Calculated properties

Task: estimate the rev-vdW-DF2 + harmonic transition-state theory result for out-diffusion of sulfur at the (110) face of tantalum (S coverage 1.6 nm⁻², lowest-energy subsurface site (depth ≤ 2.15 Å) → lowest-energy adsorption site) (remark: not checked against measurements; a host atom moved far off its site; the saddle leads to a state with a displaced host atom).
Answer: log10 of the rate constant in s⁻¹ (200 °C) 10.7, log10 of the rate constant in s⁻¹ (300 °C) 11.1 and log10 of the rate constant in s⁻¹ (400 °C) 11.4

Q: What does PBEsol on HSE06 geometries give for Hg on Hf's site in monoclinic HfO2 [P21/c] (charge -3, spin 1/2, about C1 symmetry, nucleus: O with 3 Hf at 2.06 to 2.12 Å, 2.39 Å from the atom with the most spin) (remark: this charge is never the stable one)?
A: The isotropic ¹⁷O hyperfine coupling a is -85.0 MHz, the axial ¹⁷O hyperfine coupling b (A∥ = a + 2b) is -6.80 MHz, the quadrupole coupling eQVzz/h of ¹⁷O is 0.39 MHz and the net spin on the atom (in its Voronoi cell) is 0.070 electrons.

Q: What does r2SCAN give for an O atom (bonded to 4 In; 3.52 Å from the defect) at an O vacancy holding one H (charge -1; as H on metal; the missing O was bonded to 4 In; nearest metals In at 1.8 Å, In at 1.9 Å, In at 2.1 Å, In at 2.8 Å and Ga at 3.7 Å) in amorphous 5:1:3 indium-gallium-zinc oxide (remark: not checked against measurements; a learned potential made the glass; it may ionize in a larger cell; metals trap two of the electrons, and in HSE06 such forms are almost never as stable as charge +1; without the cell's charged background, about 0.2 eV higher per unit of positive charge; with the core hole its sign may differ)?
A: The initial-state O 1s binding-energy shift (relative to its element's mean in the defect-free film) is -0.46 eV and the initial-state O 1s binding-energy shift (relative to the same atom without the defect) is 0.02 eV.

Task: estimate the DD-r2SCAN result for the complex formed by a calcium-on-gallium substitution and an iron-on-gallium substitution (Ca_{Ga}–Fe_{Ga}) in hexagonal GaN (energetically preferred configuration in each charge state) (remark: not checked against measurements).
Answer: transition level above valence band (0/-1) 0.96 eV, pressure coefficient of the transition level's height above the valence band (0/-1) 7 meV/GPa and pressure coefficient of the transition level's depth below the conduction band (0/-1) 30 meV/GPa

Task: estimate the HSE06-D3(BJ)//r2SCAN+rVV10 result for the reaction Hf(NH2)* + 3 F* → Hf vacancy + HfF3(NH2)(g) at a top Hf atom (originally bonded to 6 F) on HfF4(100) (1.52 nm² cell) (remark: not checked against measurements).
Answer: desorption energy of the etch product 3.69 eV

Q: What does HSE06 on r2SCAN geometries give for a Ga atom (bonded to 4 O; 3.09 Å from the defect) at interstitial H (charge -1; as H on metal; nearest metals Ga at 1.7 Å, Zn at 1.8 Å, Ga at 2.8 Å, Ga at 3.0 Å and Ga at 3.1 Å) in amorphous 1:4:1 indium-gallium-zinc oxide (remark: such values missed their lab check; a learned potential made the glass; usually not the lowest form at this charge)?
A: The quadrupole coupling C_Q of ⁷¹Ga is 14.5 MHz.

Task: estimate the rev-vdW-DF2 result for the surface reaction cyclo[CCCHCH(O)CHCH](ads) → cyclo[CCCHCCH(O)CH](ads) + H(ads) on Ir(100) (remark: this method missed its lab check).
Answer: activation barrier from the adsorbed reactant 1.40 eV

Task: estimate the PW6B95-D3(BJ)//ωB97X-D3(BJ) result for the gas-phase oxidative addition Ir(Me-amd)(CO) + CH3CH2I → Ir(Me-amd)(C2H5)I(CO) (Me-amd: N,N'-dimethylacetamidinate) (remark: the same calculation in ωB97M-V missed its lab check on transition metals' reaction enthalpies).
Answer: reaction enthalpy at 298 K -236.7 kJ/mol